Simulation summary

crystal	symmetry	case	method	remark	¹³⁹La Fermi contact hyperfine coupling [MHz]	anisotropic ¹³⁹La hyperfine coupling constant b (A∥ = a + 2b) [MHz]
hexagonal lanthanum sesquioxide	P-3m1	complex of a hydrogen interstitial and a missing oxygen atom (Hᵢ–v_{O}), charge -3, spin 1, on the O site with 4 La at a mean 2.39 Å, about C3v symmetry, nucleus: La with 7 O at 2.37 to 2.79 Å, 3.87 Å from the atom with the most spin, mean of 3 alike	HSE06	hardly checked against measurements for such a metal; not fully relaxed; the orbital term is left out, and may be large; the isotropic part lacks core polarization	-0.03	1.49